Calculated properties

monoclinic TaZnCd₂In₃ [C2/m, no. 12] by r2SCAN+rVV10 -> volume per atom 21 Å³/atom
orthorhombic Cd₄MgHgSe₄Te₂ [Pmm2, no. 25], at p = 1.5 GPa by optB88-vdW -> volume per atom 31 Å³/atom
Cd5HgS5Te [P3m1] by DFT-r2SCAN -> volume per atom 27 Å³/atom
tetragonal RbSbV₂O₆ [I4̄2m, no. 121] by DFT-r2SCAN -> volume per atom 11 Å³/atom